Calculated properties

- NEt3 adsorbed on amorphous SiO2 with 4.1 OH per nm², coverage 0.69 per nm², reacted: C6H16N (with H from the surface, unbound): ωB97M-V//r2SCAN+rVV10 (remark: the same calculation in r2SCAN+rVV10 missed its lab check; one small patch, and a learned potential made the glass; the surface is metastable, as it has a lower form; other products may be lower) adsorption energy with surface reaction, referenced to the gas-phase molecule (exothermic negative) -1.50 eV